DFT results

1. hydroxylated α-cristobalite SiO2(101) (single silanols, 4.9 OH/nm²), reaction O-H* + SiH3Me → O-SiH2Me* + H2 (first ligand exchange), 1.63 nm² supercell: transition-state theory on rev-vdW-DF2//r²SCAN+rVV10 (remark: r2SCAN+rVV10 missed its lab check on barriers) log10 of the rate constant of crossing the barrier in s⁻¹ (from the adsorbed state, 300 °C) -2.2, log10 of the rate constant of crossing the barrier in s⁻¹ (from the adsorbed state, 400 °C) -0.2